clean Si(111)-2×2 with adatoms, band of the Si-H stretch of SiH bonded to four Si (one mode per cell) at the reacting site after the step Si2H6(g) → Si2H5* + H* (at an adatom and the nearest rest atom (bare Si and bare Si)), simulation cell of 1.5 nm²
functional: rev-vdW-DF2
remark: the product may have lower forms
d_avg of the bonds involved in the stretching mode: 1.511 Å

α-cristobalite SiO₂(101) slab bearing 4.9 single silanols (≡Si-OH) per square nanometer of surface, band of the Hf-O stretch of OH bonded to Hf (mixed with the motion of the slab's own bonds; the highest in wavenumber of 3 such; one mode per cell) at the reacting site before the step Hf-O-H* + ZrCl4 → Hf-O-ZrCl3* + HCl (earlier: HfCl4 binds at O-H and loses Cl as HCl, then H2O replaces the grafted group's Cl with OH, releasing HCl (three times)), simulation cell of 1.6 nm²
functional: r2SCAN+rVV10
d_avg of the bonds involved in the stretching mode: 1.916 Å
axial component of the bond's Cartesian interatomic force constant: 25.2 eV/Å²

β-Si₃N₄(0001) functionalized with NH₂ at 6.0/nm² and NH at 6.0/nm², band of the antisymmetric N-H stretch of weakly hydrogen-bonded NH2 bonded to Si (5 modes per cell) at the reacting site before the step N-H* + Hf(NEtMe)4 → N-Hf(NEtMe)3* + HNEtMe, simulation cell of 1.5 nm²
functional: DFT-PBEsol
d_avg of the bonds involved in the stretching mode: 1.023 Å

fluorinated α-Al2O3(1-102), with 8.2 terminal F and 8.2 bridging F per nm², band of the Al-F stretch of F bonded to Al (the lower in wavenumber of 2 such; 9 modes per cell), simulation cell of 1.2 nm²
functional: DFT-PBEsol
d_avg of the bonds involved in the stretching mode: 1.634 Å

H-saturated Ge(100)-2×1 (two H per dimer, one on each Ge), band of the symmetric Hf-N stretch of N bonded to two C and Hf (mixed with the rock of CH3 bonded to N; one mode per cell) at the reacting site after the step Ge-H* + Hf(NMe2)4 → Ge-Hf(NMe2)3* + HNMe2, simulation cell of 1.3 nm²
functional: r2SCAN+rVV10
remark: the product may have lower forms
d_avg of the bonds involved in the stretching mode: 2.004 Å
axial component of the bond's Cartesian interatomic force constant: 20.5 eV/Å²
relative weight of the specified vibration in the band: 46 %